Computed values

B2 CoAl in Pm-3m, Mn substituting for Al, 1 in 16 / PET-OMat-S (machine-learned potential) / substitution energy 1.09 eV
Cs2RbFeF6 in Fm-3m, Cd substituting for Fe, 1 in 4 / DFT (PBEsol) / substitution energy 1.94 eV
Zr3Ti2S10 in P-1, N substituting for S (site 3 of 5), 1 in 20 / rVV10 / substitution energy 1.40 eV
orthorhombic Zr3Ni in Cmcm, Zn incorporated on the Ni sublattice (Zn(Ni)), substitution level 1/6 / DFT-LDA (remark: doubtful: it includes the strain energy of another functional's geometry) / substitution energy 0.86 eV
tetragonal HfTaV2Ge2 in P4mm, Sc incorporated on the Hf sublattice (Sc(Hf)), substitution level 1/4 / DFT-LDA (remark: doubtful: it includes the strain energy of another functional's geometry) / substitution energy -0.11 eV
TiNi7 in Fm-3m, V substituting for Ti, 1 in 4 / r2SCAN meta-GGA / substitution energy 0.84 eV
Ag7Cu2In3 in Pm, Sn substituting for In (12-fold site), 1 in 9 / r2SCAN meta-GGA / substitution energy 0.28 eV
cubic Ca6In2O in Fm-3m, C incorporated on the O sublattice (C(O)), substitution level 1/4 / SevenNet-l3i5 (machine-learned potential) / substitution energy 6.12 eV
orthorhombic Pb3O4 in Pbam, Sc incorporated on the Pb sublattice (Sc(Pb)) (site 2 of 2), substitution level 1/12 / r2SCAN meta-GGA / substitution energy -4.40 eV
monoclinic H6NC2OCl in P21/m, Si incorporated on the N sublattice (Si(N)), substitution level 1/4 / PBEsol+D3 (remark: doubtful: it includes the strain energy of another functional's geometry) / substitution energy 3.84 eV
CuAu-type NbIr, Re incorporated on the Ir sublattice (Re(Ir)), substitution level 1/16 / MACE-MPA-0 (machine-learned potential) / substitution energy 1.37 eV
hexagonal Ti5Sn3 in P63/mcm, As incorporated on the Sn sublattice (As(Sn)), substitution level 1/12 / r2SCAN meta-GGA / substitution energy -1.36 eV
ScIn2AlO6 in C2/m, As substituting for O (3-fold site), 1 in 24 / r2SCAN meta-GGA / substitution energy 6.49 eV
alpha-As2Se3, Sb incorporated on the Se sublattice (Sb(Se)) (site 2 of 3), substitution level 1/24 / rVV10 / substitution energy 1.10 eV
Ba2Bi2O2Se3 in C2/m, Sn substituting for Bi, 1 in 6 / r2SCAN+D3(BJ)-ATM (remark: doubtful: it includes the strain energy of another functional's geometry) / substitution energy 0.35 eV
Sn2Ge2Si3 in P1, As substituting for Si (site 5 of 6), 1 in 12 / GAM (remark: doubtful: it includes the strain energy of another functional's geometry) / substitution energy 0.34 eV